InP (space group F-43m), ordered alloy with gallium at a site fraction x = 1/8 on the indium sublattice, neutral In<sub>7</sub>GaP<sub>8</sub> supercell, space group F-43m, (111)[11-2] shear, all other stress components relaxed by r2SCAN → distance between the In-P neighbours that the load stretches most (at 17.5% shear strain) 2.619 Å, distance between the In-P neighbours that the load stretches most (at 21% shear strain) 2.629 Å, distance between the In-P neighbours that the load stretches most (at 24.5% shear strain) 2.640 Å, distance between the In-P neighbours that the load stretches most (at 28% shear strain) 2.652 Å, distance between the In-P neighbours that the load stretches most (at 31.5% shear strain) 2.667 Å, distance between the In-P neighbours that the load stretches most (at 35% shear strain) 2.684 Å